compound  system  method  work function [eV]
D022 Al₃V  (101) face  r2SCAN+rVV10  4.4